DFT results

Q: What does PET-MAD-S 1.6+D3(BJ) (machine-learned potential) give for BaLaS2F [P4/nmm, #129]?
A: The elastic constant C44 is 12.08 GPa, the Poisson's ratio (Voigt–Reuss–Hill average) is 0.330, the isotropic aggregate VP is 4.133 km/s, the speed of sound (shear waves, polycrystal) is 2.084 km/s and the Debye characteristic temperature from elastic data is 236.0 K.

Q: What does MACE-MPA-0 (machine-learned potential) give for ZnGaAlSe4 [I-4, #82]?
A: The elastic constant C44 is 33.76 GPa, the Poisson's ratio (Voigt–Reuss–Hill average) is 0.257, the isotropic aggregate VP is 4.044 km/s, the speed of sound (shear waves, polycrystal) is 2.311 km/s and the Debye characteristic temperature from elastic data is 261.0 K.

Task: estimate the PET-OMat-S (machine-learned potential) result for MgCd4SSe4 [R3m, #160].
Answer: elastic constant C44 13.44 GPa, Poisson's ratio (Voigt–Reuss–Hill average) 0.348, isotropic aggregate VP 3.723 km/s, speed of sound (shear waves, polycrystal) 1.798 km/s and Debye characteristic temperature from elastic data 196.9 K

Q: What does MACE-MPA-0 (machine-learned potential) give for FePt2Zn [P4/mmm, #123]?
A: The elastic constant C44 is 91.68 GPa, the Poisson's ratio (Voigt–Reuss–Hill average) is 0.321, the isotropic aggregate VP is 4.482 km/s, the speed of sound (shear waves, polycrystal) is 2.301 km/s and the Debye characteristic temperature from elastic data is 315.8 K.

Task: estimate the DFT-r2SCAN result for CaIn2Bi2 [P63/mmc].
Answer: elastic constant C44 18.84 GPa, Poisson's ratio (Voigt–Reuss–Hill average) 0.268, isotropic aggregate VP 3.083 km/s, speed of sound (shear waves, polycrystal) 1.737 km/s and Debye characteristic temperature from elastic data 176.9 K

Q: What does PET-OMat-S (machine-learned potential) give for RuCo3Cu [R3m, #160]?
A: The elastic constant C44 is 77.15 GPa, the Poisson's ratio (Voigt–Reuss–Hill average) is 0.290, the isotropic aggregate VP is 5.700 km/s, the speed of sound (shear waves, polycrystal) is 3.099 km/s and the Debye characteristic temperature from elastic data is 451.6 K.

Q: What does MACE-MPA-0 (machine-learned potential) give for CaAg6Ga2 [P4/mmm, #123] (remark: doubtful: it relaxed to a cell whose proportions differ from the given one's by over 8%)?
A: The elastic constant C44 is 30.42 GPa, the Poisson's ratio (Voigt–Reuss–Hill average) is 0.365, the isotropic aggregate VP is 3.228 km/s, the speed of sound (shear waves, polycrystal) is 1.486 km/s and the Debye characteristic temperature from elastic data is 183.7 K.

Task: estimate the MACE-MPA-0 (machine-learned potential) result for BaPb3O4 [P-62c, #190].
Answer: elastic constant C44 15.05 GPa, Poisson's ratio (Voigt–Reuss–Hill average) 0.263, isotropic aggregate VP 2.280 km/s, speed of sound (shear waves, polycrystal) 1.293 km/s and Debye characteristic temperature from elastic data 151.5 K